Calculated properties

Crystal  Symmetry  Functional  Result
MgAs2Se4  C2/m, #12  r2SCAN  electron effective mass along c 0.13 m_e; m_e*[010] 0.14 m_e; m_e* (⊥ bc) 0.73 m_e
Ba2Pa(SH)S4  Cmc21, #36  r2SCAN+rVV10  electron effective mass along [100] 4.7 m_e; electron effective mass along c 13 m_e
Tl2MoF5  C2/c, #15  r2SCAN+U  m_e*[010] 0.55 m_e; effective electron mass at 5° to the a* axis 0.56 m_e; electron mass 5° off the c-axis 0.71 m_e
Rb4Au2O  I4/mmm  r2SCAN  effective mass of electrons in the (001) plane 0.41 m_e; electron effective mass along c 1.6 m_e
K2CaCeTe4  P2/m, #10  r2SCAN+rVV10  m_e*[010] 14 m_e
ordered Mg0.5Zn0.5Po  I-42d, #122  r2SCAN+rVV10  effective mass of electrons in the (001) plane 0.073 m_e; electron effective mass along c 0.071 m_e
C26H30O19  C2, #5  r2SCAN+rVV10  electron effective mass along [100] 18 m_e
RbAgAu2S2  C2/m, #12  r2SCAN+rVV10  m_e*[010] 0.25 m_e; electron effective mass at 18° from the normal to the ab plane 0.47 m_e; electron m* at 18° relative to the a axis 0.81 m_e
RbV(SO4)2  P-3, #147  r2SCAN+U  effective mass of electrons in the (001) plane 5.5 m_e
Mg14CoMnO16  Pmmm, #47  r2SCAN+U  electron effective mass along c 46 m_e
Rb2SrBr4  Pbam, #55  r2SCAN+rVV10  electron effective mass along c 0.38 m_e; electron effective mass along [100] 0.42 m_e; m_e*[010] 0.45 m_e
C22H28N2O6  P-1  r2SCAN+rVV10  electron m* at 5° relative to the a axis 13 m_e; m_e* at 10° from b 30 m_e